Calculated properties

r²SCAN+D3(BJ) gives S in Cmme (at 2 GPa) a frequency of the lowest Γ-point optical mode (negative values denote imaginary frequencies) of 87.42 cm^-1.